First-principles data

Si: silicon with 1 Pt and 3 H added, in charge state +1, structure 6f0e5d was studied in PBEsol, where its energy from the start equals 0.22 eV.